DFT results

Compound & Space group & Case & Method & Remark & Result \\
\hline
CuSrAs & P$\bar{6}$m2 & - & r2SCAN-L & - & density of states within about 0.2 eV of the Fermi level 0.206 states/eV per atom; mean Fermi velocity 3.257 10⁵ m/s \\
Al$_3$CuPd$_2$(11$\bar{2}$0) surface & P$\bar{3}$m1 & 6.4 Å film & DFT-r2SCAN & - & density of states within about 0.2 eV of the Fermi level 0.374 states/eV per atom \\
AlZr$_6$O(11$\bar{2}$0) surface & R$\bar{3}$ & 8.4 Å film & DFT-PBEsol & - & density of states within about 0.2 eV of the Fermi level 1.123 states/eV per atom \\
Mo$_8$NbTa$_2$(100) surface & C2/m & 7.8 Å film & r2SCAN+SOC & - & density of states within about 0.2 eV of the Fermi level 0.981 states/eV per atom \\
Au$_3$V$_2$(110) surface & P4/nmm & 7.0 Å film & DFT-r2SCAN & not the ground state; doubtful: the cells may be in different spin or electronic states, so their differences needn't come from the stated change & density of states within about 0.2 eV of the Fermi level 0.532 states/eV per atom; spin polarisation near the Fermi level 18.16 % \\
TiHf$_4$N$_4$(001) surface & I4/m & 9.0 Å film & TM & - & density of states within about 0.2 eV of the Fermi level 0.427 states/eV per atom \\
IrCuO4 & I41md & (110) surface, 8.8 Å film & DFT-r2SCAN & - & density of states within about 0.2 eV of the Fermi level 0.565 states/eV per atom \\
Ba$_4$AsSe$_2$(010) surface & Cmcm & 15.1 Å film & DFT (LDA) & doubtful & density of states within about 0.2 eV of the Fermi level 0.562 states/eV per atom \\
Ni$_2$La$_3$Si$_3$(010) surface & Cmcm & 10.9 Å film & DFT (LDA) & - & density of states within about 0.2 eV of the Fermi level 0.663 states/eV per atom \\
SrScPd2Al & I-4m2 & (100) surface, 8.5 Å film & HSE12s+SOC & doubtful & density of states within about 0.2 eV of the Fermi level 0.635 states/eV per atom \\
MoTa$_2$HfC$_4$ & C2/m & - & DFT-r2SCAN & - & density of states within about 0.2 eV of the Fermi level 0.370 states/eV per atom \\
CrMn$_2$GeN(100) surface & I4/mcm & 10.3 Å film & DFT-PBEsol & doubtful & density of states within about 0.2 eV of the Fermi level 0.622 states/eV per atom; spin polarisation near the Fermi level -26.42 %; largest spin moment on one atom 2.661 μB \\
GaPt$_2$CaSi(100) surface & P4/nmm & 4.1 Å film & DFT-r2SCAN & doubtful & density of states within about 0.2 eV of the Fermi level 0.496 states/eV per atom \\
Zn$_3$Ca$_2$Ge(010) surface & Pmc2$_1$ & 7.7 Å film & vdW-DF2 & doubtful & density of states within about 0.2 eV of the Fermi level 0.588 states/eV per atom \\
Zn$_5$PtLa$_6$(010) surface & Cmmm & 7.8 Å film & DFT-r2SCAN & - & density of states within about 0.2 eV of the Fermi level 0.957 states/eV per atom \\
FeNb$_8$(010) surface & Fmmm & 14.5 Å film & DFT-PBEsol & - & density of states within about 0.2 eV of the Fermi level 0.983 states/eV per atom \\
Rh$_3$ScY$_2$ & - & (010)-cut slab, about 14 Å thick ({110} on the underlying cubic axes), with Pt for the outermost Rh & DFT-PBEsol & doubtful & density of states within about 0.2 eV of the Fermi level 0.454 states/eV per atom \\
La$_6$PS$_5$(010) surface & C2/m & 18.6 Å film & r2SCAN+SOC & - & density of states within about 0.2 eV of the Fermi level 0.458 states/eV per atom \\
Cu$_3$AgPd$_2$ & P4/mmm & - & TM & - & density of states within about 0.2 eV of the Fermi level 0.248 states/eV per atom \\
TlVF$_2$(11$\bar{2}$0) surface & R$\bar{3}$m & 6.5 Å film & DFT-HSE06 & - & density of states within about 0.2 eV of the Fermi level 0.222 states/eV per atom; spin polarisation near the Fermi level 1.91 %; largest spin moment on one atom 2.412 μB \\
Ta$_3$Hf$_2$Si$_4$(100) surface & P2$_1$/c & 12.8 Å film & DFT-PBEsol & doubtful: the average over energy may be far from the value at the Fermi level itself, and can even change the other way & density of states within about 0.2 eV of the Fermi level 0.397 states/eV per atom \\
CeSF (cerium fluorosulfide) & P4/nmm & - & DFT-r2SCAN & - & density of states within about 0.2 eV of the Fermi level 1.677 states/eV per atom; spin polarisation near the Fermi level 99.78 %; largest spin moment on one atom 0.948 μB \\
Sc2TaNbGe2 & P-4m2 & - & DFT (LDA) & - & density of states within about 0.2 eV of the Fermi level 0.998 states/eV per atom \\
InAu & Cmcm & - & OFR2 & - & density of states within about 0.2 eV of the Fermi level 0.306 states/eV per atom; mean Fermi velocity 11.13 10⁵ m/s \\